Simulation summary

[DFT (PBE)] Li4NaK3S4 in P-43m, #215, same cell size and shape as NaAg3Li4S4: average distance from each atom to its closest neighbor = 2.570 angstrom, average K-site bond length (4 nearest neighbors) = 2.676 angstrom
[DFT (PBEsol)] AlGaNP in Pm, #6, +4.5% shear, axes [010] and [100]: average distance from each atom to its closest neighbor = 2.037 angstrom, smallest first-neighbour distance of nitrogen = 1.884 angstrom, longest N–X distance (X = first-shell neighbor) = 2.166 angstrom
[DFT (PBEsol)] CdS in P63mc, #186, same cell size and shape as CdSe: average distance from each atom to its closest neighbor = 2.632 angstrom, average S-site bond length (4 nearest neighbors) = 2.635 angstrom
[DFT (PBEsol)] Al2TlCAs in P4mm, #99, (001) biaxial strain, ε_∥ = +3%, ε_⊥ = 0: average distance from each atom to its closest neighbor = 2.306 angstrom, smallest first-neighbour distance of arsenic = 2.526 angstrom, longest As–X distance (X = first-shell neighbor) = 2.526 angstrom
[DFT (PBE)] Cu3CsS2 in P-3m1, #164, -4.5% [1-100] uniaxial strain, lateral dimensions fixed: average distance from each atom to its closest neighbor = 2.391 angstrom, smallest first-neighbour distance of cesium = 3.476 angstrom, longest Cs–X distance (X = first-shell neighbor) = 3.603 angstrom
[DFT (PBEsol)] Y2O3 in Pbcn, #60, same cell size and shape as In2O3: average distance from each atom to its closest neighbor = 2.148 angstrom, average Y-site bond length (6 nearest neighbors) = 2.200 angstrom
[DFT (PBE)] NiCo2Si6 in I4/mmm, #139, (100) biaxial strain, ε_∥ = +2%, ε_⊥ = 0: average distance from each atom to its closest neighbor = 2.339 angstrom, smallest first-neighbour distance of nickel = 2.373 angstrom, longest Ni–X distance (X = first-shell neighbor) = 2.386 angstrom
[DFT (PBEsol)] Zr2CN in P4/mmm, #123, +3% [001] uniaxial strain, lateral dimensions fixed: average distance from each atom to its closest neighbor = 2.307 angstrom, smallest first-neighbour distance of carbon = 2.307 angstrom, longest C–X distance (X = first-shell neighbor) = 2.375 angstrom
[DFT (PBEsol)] HgPbSSe in P3m1, #156, same cell size and shape as CdHgSSe: average distance from each atom to its closest neighbor = 2.633 angstrom, average Pb-site bond length (4 nearest neighbors) = 2.864 angstrom
[DFT (PBE)] SrSnO3 in P4/mbm, -2.25% biaxial strain in the (001) plane, other dimensions held: average distance from each atom to its closest neighbor = 2.159 angstrom, smallest first-neighbour distance of strontium = 2.581 angstrom, longest Sr–X distance (X = first-shell neighbor) = 2.808 angstrom
[DFT (PBEsol)] ZnMg6O7 in C2/m, #12, (100) biaxial strain, ε_∥ = +1%, ε_⊥ = 0: average distance from each atom to its closest neighbor = 2.117 angstrom, smallest first-neighbour distance of zinc = 2.147 angstrom, longest Zn–X distance (X = first-shell neighbor) = 2.150 angstrom
[DFT (PBEsol)] Ge3Si in P3m1, #156, +2.4% [1-100] uniaxial strain, lateral dimensions fixed: average distance from each atom to its closest neighbor = 2.440 angstrom, smallest first-neighbour distance of germanium = 2.425 angstrom, longest Ge–X distance (X = first-shell neighbor) = 2.481 angstrom